Calculated properties

We ran PBE0-D3(BJ) on gaseous SeH(vinyl) and found that its Se-L bond length (L bound through H) is 1.466 Å, its Se-L bond length (L bound through C) is 1.889 Å, its central Se atomic charge from intrinsic atomic orbitals is 0.06 e and its Bader charge of the central Se atom is 0.26 e.
When an O atom (bonded to 3 Ga; 3.08 Å from the defect) at an O vacancy holding one H (charge +1; as H on metal; the missing O was bonded to 3 Ga; nearest metals Ga at 1.8 Å, Ga at 2.2 Å, Ga at 2.4 Å, Ga at 3.3 Å and Ga at 3.5 Å) in amorphous Ga-Zn-O with Ga:Zn = 5:1 is calculated with LAK on r2SCAN geometries (remark: such values missed their lab check; a learned potential made the glass), the ¹⁷O quadrupolar coupling constant C_Q is 5.92 MHz.
When a 180° ferroelectric domain wall lying in the (11-20) plane of wurtzite Zn0.583Mg0.417O (a-plane (armchair) inversion domain boundary, one random occupation of 240 lattice sites) is calculated with r2SCAN+rVV10, the mean Zn bond length in the bulk-like region of a domain is 1.973 Å, the mean Mg bond length in the bulk-like region of a domain is 1.961 Å, the mean bond length of Zn at the wall is 1.972 Å and the mean bond length of Mg at the wall is 1.959 Å.
We ran a mean-field microkinetic model on optB88-vdW//rev-vdW-DF2 (worse than guessing on published processes) on thermal ALD of Ru on Ru(0001) from Ru(chd)(CO)3, then CH3CH2I, then H2 (doses: 10 Pa for 2 s then 100 Pa for 10 s then 100 Pa for 10 s, with 5 s purges, chd: 1,3-cyclohexadiene) (remark: this model missed its lab check; the model has no sink for the precursor's carbon, so any that stays limits growth; unlimited, CVD-like growth from an endless supply of gas, with solid C favoured) and found that its net Ru GPC at 100 °C is 2.4 atoms/nm², its net Ru GPC at 200 °C is 10 atoms/nm², its net Ru GPC at 300 °C is 560 atoms/nm² and its net Ru GPC at 400 °C is 120000 atoms/nm².
When an O atom (bonded to 2 In, 1 Ga and 1 Zn; 3.59 Å from the defect) at an O vacancy holding one H (charge +1; as H on metal; the missing O was bonded to 2 In, 1 Ga and 1 Zn; nearest metals In at 2.0 Å, In at 2.2 Å, Zn at 2.5 Å, Ga at 2.8 Å and Zn at 3.6 Å) in amorphous multicomponent oxide with In, Ga and Zn cations in a mole ratio of 5:1:3 is calculated with r2SCAN (remark: not checked against measurements; a learned potential made the glass; the structure isn't a minimum in HSE06; without the cell's charged background, about 0.2 eV higher per unit of positive charge; with the core hole its sign may differ), the initial-state chemical shift of the O 1s binding energy from its mean in the defect-free film is 0.46 eV and the O 1s binding energy shift without final-state effects, relative to the same atom in the absence of the defect is 0.04 eV.
We ran PBEsol on yttrium-doped tetragonal Hf0.5Zr0.5O2 (space group P42/nmc) with Y on 6.25% of its cation sites and compensating vacancies on 1.56% of its O sites (coherent with the (111) plane of the polar phase at 0% biaxial strain, in its own most stable orientation, one SQS supercell (Hf15Zr15Y2O63)) (remark: not checked against measurements) and found that its pseudocubic short-axis length is 5.070 Å, its median of the three pseudocubic lattice parameters is 5.083 Å and its longest pseudocubic axis is 5.167 Å.
We ran PBEsol ΔSCF on r2SCAN geometries on the carbon–vacancy complex (CO–VO) in hafnium zirconate [Pc, #7] (polar orthorhombic phase, Hf and Zr in alternate (001) planes, charge +2, on the O site with 2 Hf at 2.04 to 2.14 Å and 1 Zr at 2.17 Å and the O site with 2 Zr at 2.03 to 2.16 Å and 1 Hf at 2.13 Å, atom: C with 1 O at 1.57 Å, 1 Zr at 2.17 Å and 2 Hf at 2.17 to 2.32 Å, part of the defect) (remark: such values missed their lab check) and found that its ΔEB(C 1s) relative to C_O (q = -2) is 2.98 eV.
We ran ωB97X-D3(BJ) on gaseous AlCl(NH3)⁻ (doublet, in loosely held pieces, anion of: amminechloroaluminium) (remark: the ion is at best metastable) and found that its vibrational zero-point energy is 1.009 eV, its lowest harmonic frequency is 80 cm⁻¹ and its highest harmonic frequency is 3589 cm⁻¹.
We ran ωB97M-V/SMD//B3LYP-D4 with 12 explicit outer waters on aqueous [VO(O2)2(OH)]²⁻ (roughly pentagonal pyramidal, singlet, ligand bound by 4 O; ligand, in any protonation state: peroxide) and found that its combined IAO charge of all outer-sphere H2O molecules is -0.52 e.
We ran r2SCAN+rVV10 on a surface Si atom (bonded to 3 Si, and to S of the adsorbate; 0.5 Å below the adsorbate-free surface's top heavy atom) beside intact adsorbed MeSH on bare Si(100), with buckled dimers (p(2×2)) (coverage 0.85 per nm²) (remark: at best metastable, as a reacted form is lower) and found that its shortest Si–Si bond is 2.36 Å, its Si-Si bond length (max) is 2.41 Å and its bond length between surface Si and adsorbate S is 2.31 Å.
When the reaction O-[C3H9Si]* + HfCp2Me2 → O-Hf(C5H5)2Me* + [C3H9Si]Me (HfCp2Me2 = bis(cyclopentadienyl)dimethylhafnium) at a full inhibitor layer of (dimethylamino)trimethylsilane (bound by SiMe3(NMe2) + H* → SiC3H9* + C2H7N; 2.8 per nm²), less one molecule per cell, on non-crystalline SiO2 with 4.1 surface OH groups per square nanometer (10 Pa gas pressure, 1.45 nm² cell) is calculated with transition-state theory on optB88-vdW//r2SCAN+rVV10 (remark: not checked against measurements; an unconfirmed saddle; one patch of a glass that a learned potential made; the separated products may be too high; the slab has a lower form; with estimated vibrations), the log10 of the net rate per site in s⁻¹ at 150 °C, ignoring competing reactions is -16.0, the log10 of the net rate per site in s⁻¹ at 250 °C, ignoring competing reactions is -13.4 and the log10 of the net rate per site in s⁻¹ at 350 °C, ignoring competing reactions is -11.6.
We ran DD-r2SCAN on carbon incorporated on the oxygen sublattice (CO) in magnesium monoxide (lowest-energy configuration for each charge state) (remark: not checked against measurements) and found that its trace of the relaxation volume tensor for q = -2, EF at the VBM is 15.5 Å3, its relaxation volume of the defect with charge -2, electron chemical potential at the CBM is -5.2 Å3, its strain derivative of the defect formation energy, dE_f/dε, for biaxial tension in the (001) plane, q = -2, EF at the VBM is -245 meV/% and its strain derivative of the defect formation energy under uniaxial tension along [110], charge state -2, Fermi level at the VBM is -115 meV/%.
We ran a collision-limit estimate on ωB97M-V//PBE0-D3(BJ) on the gas-phase reaction RhBr2 → RhBr + Br (remark: not checked against measurements; unsure, as CCSD(T) disagrees; spin-orbit coupling is treated only roughly) and found that its log₁₀ of the upper-bound high-pressure-limit rate coefficient in s⁻¹ at 200 °C is -9.2, its log₁₀ of the upper-bound high-pressure-limit rate coefficient in s⁻¹ at 300 °C is -4.7 and its log₁₀ of the upper-bound high-pressure-limit rate coefficient in s⁻¹ at 400 °C is -1.6.
We ran ωB97M-V//ωB97X-D3(BJ) on the gas-phase dissociative electron attachment e⁻ + GeMe3(OtBu) → GeMe2(OtBu) + CH3⁻ (remark: not checked against measurements) and found that its 0 K thermochemical threshold energy is 3.33 eV.
When an O atom (bonded to 1 In and 3 Zn; 3.57 Å from the defect) at interstitial H (charge -1; as a hydroxyl; nearest metals In at 2.5 Å, Zn at 2.7 Å, Zn at 2.7 Å, Zn at 2.7 Å and Zn at 2.7 Å) in amorphous In-Ga-Zn oxide (In:Ga:Zn = 1:1:4) is calculated with r2SCAN (remark: not checked against measurements; a learned potential made the glass; metals trap two of the electrons, and in HSE06 such forms are almost never as stable as charge +1; includes a lasting rearrangement of the glass; without the cell's charged background, about 0.2 eV higher per unit of positive charge; with the core hole its sign may differ), the initial-state chemical shift of the O 1s binding energy from its mean in the defect-free film is 0.36 eV and the O 1s binding energy shift without final-state effects, relative to the same atom in the absence of the defect is -0.10 eV.
We ran PBE0-D3(BJ)/SMD//B3LYP-D4 on the aqueous cleavage of the Ge-N bond of Ge(OH)3-NHGeH3 (a cluster model of germanium oxynitride) by HCl (1 M pre-complexed etchant, +3 explicit H2O, associative route) (remark: this method missed its lab check) and found that its relative Gibbs energy of the pre-reactive complex (25 °C, separated reactants as zero) is -32.2 kJ mol⁻¹, its Gibbs free energy of the first transition state (Ge-Cl bond formation) relative to the separated reactants at 25 °C is -18.0 kJ mol⁻¹, its Gibbs free energy change for forming the intermediate adduct from the separated reactants at 25 °C is -27.5 kJ mol⁻¹, its ΔG of TS2 vs. separated reactants (Ge–N cleavage, 25 °C) is 10.3 kJ mol⁻¹ and its Gibbs free energy change from the separated reactants to the product complex at 25 °C is -33.4 kJ mol⁻¹.
We ran r2SCAN+rVV10//rev-vdW-DF2 on Si3H8(a) → SiH3SiH2SiH2(a) + H(a) on the Si-terminated (111) face of NiSi2 (remark: the same calculation in rev-vdW-DF2 missed its lab check) and found that its Ea from the adsorbed reactant is 0.71 eV and its saddle-point energy with respect to the gaseous reactant is 0.20 eV.
We ran LAK ΔSCF on r2SCAN geometries on an O atom (bonded to 2 Hf at 2.03 to 2.13 Å and 1 Ti at 2.08 Å; 2.8 Å from the defect's centre; 2.1 Å into the amorphous HfO2 from the electrode's outer plane) at an O vacancy (2.1 Å into the amorphous HfO2 from the electrode's outer plane) in a stack of amorphous layers of HfO2 and SiO2 between TiN(001) contacts with 1.7 × 10¹⁴ cm⁻² of additional oxygen (remark: atoms' shifts narrowly missed their lab check; one small model of the interface; includes a wider rearrangement of the stack; atoms move off their sites; the shift's zero is unsure by a few tenths of an eV) and found that its O 1s binding energy minus its average over sites 3 to 5.5 Å from the metal in amorphous HfO2 without the defect is -0.87 eV.
When the Ti-O cleavage reaction in the wet etch of Ti silicate by aqueous OH⁻ (model cluster Ti(OH)3-OSi(OH)3) (3 more waters included explicitly, 1 mol dm⁻³ etchant, proceeds by hydrolysis) is calculated with PBE0-D3(BJ)/SMD//B3LYP-D4 (remark: this method missed its lab check; the vibrations don't confirm a saddle; the metal has fewer neighbors than in many solids, so may react far more easily than its film; the metal may hold too few waters; ωB97M-V's barriers on metals are below measured ones; forms with a further bridge, which can be much lower, were left out), the maximum Gibbs energy rise from the reactants or any minimum to a later transition state at 25 °C is 46.2 kJ mol⁻¹ and the log10(k_Eyring/s⁻¹) per bond at 25 °C with 1 mol/L etchant is 4.7.
When the gas-phase reaction ZrBr4 + NH3 → ZrBr3(NH2) + HBr is calculated with r2SCAN-D4//PBE0-D3(BJ) (remark: not checked against measurements; the saddle lies below the separated products; the barrier from the reactants' complex may be much higher), the ΔH‡ (298 K), one step, relative to separated reactants is 68.4 kJ mol⁻¹.
We ran LAK on r2SCAN geometries on an In atom (bonded to 5 O; 2.65 Å from the defect) at interstitial H (charge +1; as a hydroxyl; nearest metals In at 2.6 Å, In at 2.7 Å, In at 2.7 Å, Zn at 2.9 Å and Ga at 3.0 Å) in amorphous In-Ga-Zn oxide (In:Ga:Zn = 3:1:2) (remark: such values missed their lab check, which had only other elements; a learned potential made the glass; the structure isn't a minimum in HSE06) and found that its ¹¹⁵In quadrupolar coupling constant C_Q is 184 MHz.
When an S atom (in OS; bonded to O, and to 3 Rh of the surface) of reacted SOCl2 (split into OS (on Rh) and 2 × Cl (on Rh)) on bare Rh(111) (coverage 1.01 per nm²) is calculated with r2SCAN ΔSCF on r2SCAN+rVV10 geometries (remark: not checked against measurements; other products may be lower), the S 2p3/2 core-level shift relative to S bonded to O and 2 Cl in gas-phase SOCl2, with the work function of the adsorbate-free surface added is -5.33 eV, the initial-state part of the S 2p3/2 shift (relative to S bonded to O and 2 Cl in gaseous SOCl2, after adding the adsorbate-free surface's work function) is -1.61 eV and the final-state (screening) part of the S 2p3/2 shift (relative to S bonded to O and 2 Cl in gaseous SOCl2, after adding the adsorbate-free surface's work function) is -3.72 eV.
We ran PBE0-D3(BJ)/SMD//B3LYP-D4 on water-induced Si-C bond scission in the Si(CH2SiH3)2(OH)-CH2SiH3 cluster model of SiC or SiCO in aqueous solution (3 additional explicit water molecules, pure water, direct pathway without an adduct) (remark: this method missed its lab check) and found that its maximum Gibbs energy rise from the reactants or any minimum to a later transition state at 25 °C is 178.7 kJ mol⁻¹ and its lg(k/s⁻¹) per bond from Eyring theory in pure H2O at 25 °C is -18.5.
We ran optB88-vdW//rev-vdW-DF2 on the reaction TiCpCl3* + H* → TiCl3* + CpH* on N/Ti-terminated TiN(100) (remark: the same calculation in rev-vdW-DF2 missed its lab check; the saddle is only one stage's, and another may be higher; a lower minimum lies just before the saddle; DFT didn't follow the whole path) and found that its barrier height from the separately adsorbed reactants is 0.16 eV.